Computed values

MACE-MPA-0 (machine-learned potential) gives Ga2LaPd (Cmmm, no. 65) (remark: without LO-TO splitting) a highest zone-center phonon of 195 cm⁻¹.